Computed values

When orthorhombic In₃Ga in #65 is calculated with PET-OMat-S (machine-learned potential), the energy of formation is 0.0 eV per atom. When rhombohedral Co₂AgCu₂ in #166 (-1.2% biaxial strain parallel to (0001)) is calculated with PW91, the net moment is 0.7 μB per atom. We ran PBE+D3 on monoclinic Hg₃S₂Te in #5 and found that its volume is 27 Å³ per atom. When tetragonal BaFCl in #129 (in the unit cell of PbFCl) is calculated with r2SCAN (remark: doubtful), the hole mass (harmonic mean over directions) is 1.466 m_e.